| crystal | system | theory | remark | NQCC C_Q for ¹⁷O [MHz] |
|---|---|---|---|---|
| low-density amorphous structure of InGaZnO4 at 5.24 grams per cubic centimetre | O atom (bonded to 1 In and 2 Ga at 1.87 to 2.20 Å), melt-quench model no. 8, without defects | HSE06 on r2SCAN geometries | such values missed their lab check; a learned potential made the glass | 6.59 |